hybrid DFT (HSE06) run on α-quartz SiO2 (space group P3221), Ge on Si's site next to a vacancy of O, charge +1, spin 1/2, about C1 symmetry, nucleus: O with 2 Si at 1.61 Å, 4.28 Å from the atom with the most spin (remark: this charge is never the stable one) finished: p-orbital spin population in the atom's PAW sphere = 0.003 electrons
hybrid DFT (HSE06) run on wurtzite zinc oxide, O-site N paired with O-site N, charge -1, spin 1/2, about Cs symmetry, nucleus: O with 4 Zn at 1.96 to 2.02 Å, 3.22 Å from the atom with the most spin, mean of 2 alike finished: p-orbital spin population in the atom's PAW sphere = 0.015 electrons
hybrid DFT (HSE06) run on sapphire (alumina), N at an interstitial site, charge +1, spin 1, about C1 symmetry, nucleus: O with 4 Al at 1.85 to 2.00 Å, 2.34 Å from the atom with the most spin (remark: a lower, rearranged state exists; the ground state is unsure) finished: p-orbital spin population in the atom's PAW sphere = 0.037 electrons
hybrid DFT (HSE06) run on disilicon dinitride oxide (space group Cmc21, no. 36), H at an interstitial site paired with H at an interstitial site, charge +1, spin 1/2, about C1 symmetry, nucleus: O with 2 Si at 1.62 to 1.63 Å, 2.22 Å from the atom with the most spin (remark: this charge is never the stable one) finished: p-orbital spin population in the atom's PAW sphere = 0.033 electrons
hybrid DFT (HSE06) run on wurtzite AlN (space group P63mc), Al on N's site, charge +3, spin 1/2, about C1 symmetry, nucleus: N with 4 Al at 1.87 to 1.92 Å, 2.8 Å from the atom with the most spin (remark: this charge is never the stable one) finished: p-orbital spin population in the atom's PAW sphere = 0.037 electrons
hybrid DFT (HSE06) run on m-zirconia, Zr-site Fe, charge -1, spin 5/2, about C1 symmetry, nucleus: O with 2 Zr at 2.03 to 2.04 Å and 1 Fe at 2.05 Å, 2.05 Å from the atom with the most spin finished: p-orbital spin population in the atom's PAW sphere = 0.100 electrons
hybrid DFT (HSE06) run on beta-silicon nitride, Si-site B paired with Si-site B, charge -1, spin 1/2, about Cs symmetry, nucleus: N with 2 B at 1.71 to 1.73 Å and 1 Si at 1.81 Å, with the most spin finished: p-orbital spin population in the atom's PAW sphere = 0.547 electrons
hybrid DFT (HSE06) run on rock salt magnesium oxide, magnesium–oxygen divacancy, charge +1, spin 1/2, about C4v symmetry, nucleus: O with 6 Mg at 2.08 to 2.14 Å, 2.95 Å from the atom with the most spin, mean of 4 alike finished: p-orbital spin population in the atom's PAW sphere = 0.025 electrons